Within binary-encounter-Bethe (BEB) theory on G0W0 levels//ωB97X-D3(BJ), gaseous NF3 (name: nitrogen trifluoride) (remark: not checked against measurements) is found to have a total electron impact ionisation cross-section at 200 eV of 4.83 Å², a total electron impact ionisation cross-section at 500 eV of 3.26 Å² and a total electron impact ionisation cross-section at 1000 eV of 2.10 Å².
An O atom (bonded to 3 In and 1 Ga at 2.07 to 2.19 Å) in amorphous In-Ga oxide (In:Ga = 1:1) (defect-free, quenched sample 8) was studied in LAK on r2SCAN geometries (remark: such values missed their lab check; a learned potential made the glass), where its NQCC C_Q for ¹⁷O equals 1.64 MHz.
the reaction Cu(hfac)(vtms)* → Cu(CF3C(O)CC(CF3)O)(vtms)* + H* on Al-terminated θ-CuAl2(001) precovered with 13.7 H per nm² (1.83 nm² cell, hfac: hexafluoroacetylacetonate, vtms: vinyltrimethylsilane, SiC5H12) was studied in r2SCAN+rVV10//rev-vdW-DF2 (remark: the same calculation in rev-vdW-DF2 missed its lab check on clean surfaces' barriers; the barrier may be far too high, as the path may not begin at the reactant's lowest pose; the surface itself rearranges; the layer rearranges into a higher form than its reference, and a lower one may exist; may include a further rebuilding of the surface; the clean surface was searched harder than the layer; it binds differently on the clean surface), where its transition-state energy relative to that on the clean surface, both referenced to the gas phase equals 2.50 eV.
Within ωB97M-V//ωB97X-D3(BJ), gaseous La(NEtMe)2 (name: bis(ethylmethylamido)lanthanum) (remark: not checked against measurements) is found to have an adiabatic ionization energy (rearranged cation) of 4.35 eV.